DFT results

Sc4SbAs3O12 (R3m) / DFT-LDA (remark: doubtful: it includes the strain energy of another functional's geometry) / mixing energy relative to ScAsO3 and ScSbO3 in the R3m structure 2.230 meV per atom